## α-cristobalite SiO2(101) with 4.9 single silanols per nm², band of the B-O stretch of O bonded to B and Si (one mode per cell) at the reacting site after the step O-SiMe3* + BCl3 → O-BCl2* + SiMe3Cl (earlier: SiMe3(NMe2) binds at O-H and loses NMe2 as HNMe2), 1.6 nm² cell
DFT (PBEsol) results
remark: such values missed their lab check in r2SCAN+rVV10; the product may have lower forms
harmonic frequency: 1410 cm-1